| Compound | Symmetry | Case | Method | Calculated smallest valence-to-conduction band gap at the same k-point [eV] |
|---|---|---|---|---|
| RhSbS₃ | No. 11 | freestanding sheet, 3L | HSE06+D3(BJ) | 1.209 |